{"compound": "Mo2Ni6Ir", "space_group": "Fmmm, #69", "system": "iridium-193 Mössbauer spectra", "method": "DFT (r2SCAN)", "isomer shift against Ir metal (Ir) [mm/s]": 1.32}
{"compound": "Ta2VIr", "space_group": "P42/mmc, #131", "system": "iridium-193 Mössbauer spectra", "method": "DFT (r2SCAN)", "isomer shift against Ir metal (Ir) [mm/s]": 1.66}
{"compound": "RbUIrO6", "space_group": "Imma, #74", "system": "iridium-193 Mössbauer spectra", "method": "DFT (r2SCAN)", "isomer shift against Ir metal (Ir) [mm/s]": 0.06}
{"compound": "AcCoIrO6", "space_group": "P312, #149", "system": "iridium-193 Mössbauer spectra", "method": "DFT (r2SCAN)", "isomer shift against Ir metal (Ir) [mm/s]": 0.65}
{"compound": "CrMnIrSi", "space_group": "F-43m, #216", "system": "iridium-193 Mössbauer spectra", "method": "DFT (r2SCAN)", "isomer shift against Ir metal (Ir) [mm/s]": 0.09, "quadrupole splitting (Ir) [mm/s]": 0.00}
{"compound": "Li2IrIn", "space_group": "F-43m, #216", "system": "iridium-193 Mössbauer spectra", "method": "DFT (r2SCAN)", "isomer shift against Ir metal (Ir) [mm/s]": 0.21, "quadrupole splitting (Ir) [mm/s]": 0.00}
{"compound": "HfZrNiIr", "space_group": "F-43m, #216", "system": "iridium-193 Mössbauer spectra", "method": "DFT (r2SCAN)", "isomer shift against Ir metal (Ir) [mm/s]": 2.30, "quadrupole splitting (Ir) [mm/s]": 0.00}
{"compound": "HfIrGa2", "space_group": "Cmcm, #63", "system": "iridium-193 Mössbauer spectra", "method": "DFT (r2SCAN)", "isomer shift against Ir metal (Ir) [mm/s]": 0.39}